DFT results

| Formula | Space group | System | Method | VBM depth below vacuum [eV] |
|---|---|---|---|---|
| SrSeO₃(1 0 0) surface | P2₁/m | 8.4 Å thick | LDA | 5.56 |